triclinic C22H28Br2N4O2PdS2 (P-1)
functional: r2SCAN+rVV10
mean Bader basin volume (N): 13.0 Å³
mean Bader basin volume (H): 6.1 Å³
mean Bader basin volume (Pd): 22.0 Å³
mean Bader basin volume (C): 9.4 Å³
mean Bader basin volume (O): 16.2 Å³
mean Bader basin volume (S): 26.4 Å³

Rb4Ce3BiS8 (R-3m)
functional: r2SCAN+rVV10
mean Bader basin volume (Rb): 28.0 Å³
mean Bader basin volume (Ce): 20.7 Å³
mean Bader basin volume (Bi): 22.7 Å³
mean Bader basin volume (S): 34.0 Å³

monoclinic NiRh3Pt (C2/m)
functional: r²SCAN
mean Bader basin volume (Ni): 10.3 Å³
mean Bader basin volume (Rh): 13.7 Å³
mean Bader basin volume (Pt): 16.1 Å³

hexagonal Gd7Pd3 (P6_3mc)
functional: r²SCAN
mean Bader basin volume (Gd): 25.2 Å³
mean Bader basin volume (Pd): 33.4 Å³